| Formula | Space group | System | Theory | Remark | Result | measured |
|---|---|---|---|---|---|---|
| Ce2 In1 O2 | I4/mmm | - | PBEsol | doubtful | density of states within about 0.2 eV of the Fermi energy 1.492 states/eV per atom | - |
| Li1 Pt7 | Fm-3m | - | PBEsol | - | density of states within about 0.2 eV of the Fermi energy 1.162 states/eV per atom; Hill shear modulus 101.9 GPa; polycrystalline Young's modulus (Hill) 271.8 GPa; elastic stiffness constant C11 366.1 GPa; elastic stiffness constant C12 224.7 GPa; elastic stiffness constant C44 130.2 GPa | - |
| Rh | Fm-3m | - | r2SCAN | - | density of states within about 0.2 eV of the Fermi energy 1.264 states/eV per atom; average vF 6.304 10⁵ m/s; melting temperature Tm 1962 K | melting point 2233 K (ccp) |
| Cl2 Sb2 Sc1 Ta1 | P2/m | at 6 GPa | PBE+D3(BJ) | - | density of states within about 0.2 eV of the Fermi energy 0.496 states/eV per atom | - |
| YRu2P2 | I4/mmm | +2% uniaxial strain along [001], other dimensions held | PBE | - | density of states within about 0.2 eV of the Fermi energy 0.382 states/eV per atom; energy difference ΔE with respect to the unstrained lattice 4.050 meV per atom; σ_uniaxial (tensile > 0) 3.963 GPa | - |
| C1 N1 Ti2 | R-3m | ε_biax = -3% in the (0001) plane, all other strains zero | PBE | - | density of states within about 0.2 eV of the Fermi energy 0.313 states/eV per atom; energy difference ΔE with respect to the unstrained lattice 38.42 meV per atom; average in-plane stress (tensile positive) -22.04 GPa | - |
| N5 Nb2 Zr3 | R-3m | - | optB86b-vdW | - | density of states within about 0.2 eV of the Fermi energy 0.388 states/eV per atom | - |
| N4 Ti3 Zr1 | C2/m | +3% (010) biaxial strain | PBE | - | density of states within about 0.2 eV of the Fermi energy 0.436 states/eV per atom; energy difference ΔE with respect to the unstrained lattice 27.20 meV per atom; average in-plane stress (tensile positive) 13.65 GPa | - |
| Au5 Sn1 | R32 | -1.5% uniaxial deformation along [1-100] | PBE | - | density of states within about 0.2 eV of the Fermi energy 0.283 states/eV per atom; energy difference ΔE with respect to the unstrained lattice 0.581 meV per atom; σ_uniaxial (tensile > 0) -0.863 GPa | - |
| tetragonal dimolybdenum nitride | - | +2% uniaxial deformation along [001] | PBEsol | - | density of states within about 0.2 eV of the Fermi energy 0.661 states/eV per atom | - |
| Cr1 W4 | R-3m | - | PBE | - | density of states within about 0.2 eV of the Fermi energy 0.545 states/eV per atom | - |
| KTi2CP | P4mm | -2.25% biaxial strain in the (110) plane | LDA | doubtful | density of states within about 0.2 eV of the Fermi energy 0.351 states/eV per atom | - |
| Lu1 Ta1 Y1 Zr1 | Pmm2 | -2.25% (001) biaxial strain | revTPSS | - | density of states within about 0.2 eV of the Fermi energy 1.186 states/eV per atom; average vF 2.369 10⁵ m/s | - |
| Co2 Cu1 Ni1 | P3m1 | lattice fixed to that of IrCo2Ni | PBE | - | density of states within about 0.2 eV of the Fermi energy 0.859 states/eV per atom; average vF 3.283 10⁵ m/s; spin polarization around the Fermi energy -59.74 %; maximum spin magnetic moment on a single atom 1.710 Bohr magnetons | - |
| WP (tungsten phosphide) | P6_3mc | - | PBEsol | - | density of states within about 0.2 eV of the Fermi energy 0.654 states/eV per atom; average vF 4.474 10⁵ m/s | - |
| Lu6AuCd | Pm-3 | at 6 GPa | LDA (VWN) | - | density of states within about 0.2 eV of the Fermi energy 1.267 states/eV per atom | - |